{"compound": "Gd2Au2Sn", "space_group": "No. 127", "method": "DFT (PBEsol)", "net spin moment [Bohr magnetons per atom]": 2.8}
{"compound": "Fe4Pd4Ni", "space_group": "No. 139", "method": "hybrid DFT (HSE06)", "net spin moment [Bohr magnetons per atom]": 1.7}
{"compound": "RuI3", "space_group": "No. 162", "method": "MGGAC", "net spin moment [Bohr magnetons per atom]": 0.2}
{"compound": "MnFe3PdNi5", "space_group": "No. 25", "method": "DFT-LDA", "net spin moment [Bohr magnetons per atom]": 1.2}
{"compound": "OsO2Cl2", "space_group": "No. 139", "system": "nanosheet, 3 layers", "method": "PBEsol+SOC", "remark": "doubtful", "net spin moment [Bohr magnetons per atom]": 0.0}
{"compound": "MnCoPtGa", "space_group": "F-43m", "system": "(110) surface, 8.4 Å film", "method": "HSEsol", "net spin moment [Bohr magnetons per atom]": 1.5}
{"compound": "Ti4CrGe3(1 0 1) surface", "space_group": "No. 140", "system": "6.6 Å film", "method": "DFT (PBEsol)", "remark": "doubtful", "net spin moment [Bohr magnetons per atom]": 0.0}
{"compound": "La3CrAl3Ge2", "space_group": "P-62m", "method": "r2SCAN+rVV10", "net spin moment [Bohr magnetons per atom]": 0.3}
{"compound": "CrAl8(0 0 1) surface", "space_group": "No. 139", "system": "3.9 Å film", "method": "DFT (r2SCAN)", "net spin moment [Bohr magnetons per atom]": 0.5}
{"compound": "Cs2MoOF5(1 0 0) surface", "space_group": "No. 107", "system": "9.7 Å film", "method": "HSEsol", "net spin moment [Bohr magnetons per atom]": 0.1}
{"compound": "Cr9CoIr2", "space_group": "Immm", "method": "rMS-RPBEl", "net spin moment [Bohr magnetons per atom]": 0.2}
{"compound": "TiTaFeCo(1 1 0) surface", "space_group": "No. 216", "system": "6.3 Å film", "method": "r2SCAN+rVV10", "remark": "doubtful", "net spin moment [Bohr magnetons per atom]": 0.3}
{"compound": "TiAl3-type VPt3(1 0 0) surface", "system": "7.7 Å film", "method": "vdW-DF-cx", "net spin moment [Bohr magnetons per atom]": 0.2}
{"compound": "CoPt", "space_group": "R3m", "system": "(11-20) surface, 6.7 Å film", "method": "BEEF-vdW", "net spin moment [Bohr magnetons per atom]": 1.1}
{"compound": "MoFe4(1 1 0) surface", "space_group": "No. 87", "system": "18.0 Å film", "method": "DFT (r2SCAN)", "remark": "doubtful", "net spin moment [Bohr magnetons per atom]": 1.9}
{"compound": "La2FeSnO6(11-20) surface", "space_group": "No. 148", "system": "5.8 Å film", "method": "DFT (r2SCAN)", "remark": "not the ground state", "net spin moment [Bohr magnetons per atom]": 0.4}
{"compound": "NaCrF6", "space_group": "No. 225", "method": "r2SCAN-L", "net spin moment [Bohr magnetons per atom]": 0.1}
{"compound": "Co2ZnAl3", "space_group": "No. 123", "method": "r2SCAN+rVV10", "net spin moment [Bohr magnetons per atom]": 0.2}
{"compound": "FePd3Pt", "space_group": "No. 8", "method": "hybrid DFT (HSE06)", "net spin moment [Bohr magnetons per atom]": 1.0}
{"compound": "CoAg(10-10) surface", "space_group": "No. 164", "system": "9.3 Å film", "method": "DFT (r2SCAN)", "net spin moment [Bohr magnetons per atom]": 1.0}
{"compound": "PuOs2Si2(1 0 0) surface", "space_group": "No. 139", "system": "6.1 Å film", "method": "DFT-LDA", "net spin moment [Bohr magnetons per atom]": 1.0}
{"compound": "MnMoP2(11-20) surface", "space_group": "No. 194", "system": "4.8 Å film", "method": "HSE12", "net spin moment [Bohr magnetons per atom]": 0.8}
{"compound": "BaLaFeO4", "space_group": "I4mm", "system": "(100) surface, 3.8 Å film", "method": "DFT (r2SCAN)", "net spin moment [Bohr magnetons per atom]": 0.7}
{"compound": "Ti6Ga2C(1 1 1) surface", "space_group": "No. 225", "system": "4.7 Å film", "method": "hybrid DFT (HSE06)", "net spin moment [Bohr magnetons per atom]": 0.9}